Simulation summary

LaAu4ZnAl2 in #166, neutral aluminum vacancy, 32-atom cell, from the pure elements | r²SCAN+SOC (remark: doubtful) | formation energy: 1.22 eV
Y6C2N in C2/m, neutral Y vacancy (next to 3 C), 36-atom cell, from the pure elements | PBEsol | formation energy: 3.60 eV
ordered GeS0.125Se0.75Te0.125 in #1, neutral germanium vacancy (site 4 of 8), 32-atom cell, from the pure elements | HSE06 (remark: doubtful: it includes the strain energy of another functional's geometry) | formation energy: 0.11 eV
Hf3VO8 in #12, neutral hydrogen interstitial, 36-atom cell, from the pure elements | r²SCAN+rVV10 (remark: doubtful: it includes the strain energy of another functional's geometry) | formation energy: -0.26 eV